Simulation summary

Task: estimate the rev-vdW-DF2 result for substrate-free 1L 2H-MoSe2 with one O adatom (remark: the same atoms are lower as another defect; not checked against measurements).
Answer: formation enthalpy of the neutral defect with respect to O2(g) 0.24 eV

Q: What does HSE06 give for an adatom of Si on free-standing monolayer 2H-WS2 (remark: not checked against measurements)?
A: The formation energy when neutral (from diamond-structure Si) is 3.61 eV.

Task: estimate the r2SCAN+rVV10 result for substitutional C on the Te site in freestanding 2H-MoTe2 monolayer (remark: a lower bound, as the guest's own compounds aren't counted; not checked against measurements).
Answer: formation energy of the neutral defect under Mo-rich conditions, with C from graphite 2.16 eV and formation energy of the neutral defect under Te-rich conditions, with C from graphite 2.49 eV

Q: What does rev-vdW-DF2 give for Se vacancy filled by CO in a freestanding 2H-WSe2 monolayer (remark: not checked against measurements)?
A: The formation energy when neutral (from graphite, O2 gas and solid Se) is 0.67 eV.

Task: estimate the HSE06 result for substitutional B on the S site in freestanding 2H-MoS2 monolayer (remark: a lower bound, as the guest's own compounds aren't counted; not checked against measurements).
Answer: Mo-rich formation energy for charge state q = 0, with boron supplied from α-B 2.65 eV and S-rich formation energy for charge state q = 0, with boron supplied from α-B 4.11 eV